Simulation summary

Mn3CrS6 [R-3] / r2SCAN / elastic modulus c15: 10.7 GPa
Zr4N3 [C2/m] / r2SCAN / elastic modulus c11: 349 GPa / elastic modulus c12: 130 GPa / elastic modulus c13: 146 GPa / elastic modulus c22: 366 GPa / elastic modulus c23: 128 GPa / elastic modulus c33: 366 GPa
CoNi4 [R-3m] / r2SCAN / bulk modulus K: 221 GPa
Ni2InO4 [Fd-3m] / r2SCAN+U / magnetic moment: 0.4 μB/atom
MgHfNi2Bi2 [I-42d] / r2SCAN / EFG V_zz (Bi): -13.8 ×10²¹ V/m² / asymmetry parameter η of the Bi EFG tensor: 0.66 / magnitude of e²qQ/h at the Bi site: 141 MHz / highest NQR transition frequency for Bi: 22.6 MHz
Sr3Pd2 [P4/mbm] / r2SCAN / smallest palladium–palladium separation d_min: 2.82 Å / first-neighbor distance r(Sr–Pd): 3.24 Å
C11H8AgN5O3 [P-1] / r2SCAN+rVV10 / first-neighbor distance r(C–H): 1.08 Å / first-neighbor distance r(O–N): 1.24 Å / smallest nitrogen–nitrogen separation d_min: 1.29 Å / first-neighbor distance r(C–N): 1.33 Å / first-neighbor distance r(Ag–N): 2.21 Å
CsNa2NbO4 [I-42m] / r2SCAN / DOS effective mass m_d* of the conduction band: 0.63 m0 / effective density of states at the conduction band edge at 300 K: 1.3e+19 cm^-3 / energy distance from the lowest conduction band to the next: 1.47 eV / effective mass (holes): 3.1 m0 / valence-band density-of-states effective mass: 10 m0 / N_v at 300 K: 8.2e+20 cm^-3
Sc10RuZn3 [P63/mmc] / r2SCAN / Ru magnetic moment: -0.08 Bohr magnetons
GaBrF [P-1] / r2SCAN+rVV10 / E_form: -1.7 eV atom⁻¹
ZrAu2 [I4/mmm] / r2SCAN / mean Zr spin magnetic moment including the spin polarization it induces: 0.36 Bohr magnetons
Fe7PtN2 [Fm-3m] / r2SCAN / L* (CIELAB colour): 76 / CIELAB red-green coordinate a*: -1 / CIELAB yellow-blue coordinate b*: 2 / C*_ab: 2
Ta6MoPd [I4/mmm] / r2SCAN / first-neighbor distance r(Ta–Mo): 2.80 Å / first-neighbor distance r(Ta–Pd): 2.80 Å / smallest tantalum–tantalum separation d_min: 2.83 Å
Ho3NiGe2 [Pnma] / r2SCAN / E_form: -0.9 eV atom⁻¹
Ti2NiPtSn2 [Pm] / r2SCAN / elastic modulus c11: 234 GPa / elastic modulus c12: 99.2 GPa / elastic modulus c13: 95.6 GPa / elastic modulus c22: 231 GPa / elastic modulus c23: 94.5 GPa / elastic modulus c33: 239 GPa
V6Ga5 [P63/mmc] / r2SCAN / vanadium 3d density of states at the Fermi energy per eV per vanadium atom: 0.83 / gallium 4s density of states at the Fermi energy per eV per gallium atom: 0.007 / gallium 4p density of states at the Fermi energy per eV per gallium atom: 0.12